Calculated properties

HSE06@PBE run on PbSn3O4 (space group P4mm), 2D sheet, 2-layer stack finished: theoretical electronic band gap = 1.83 eV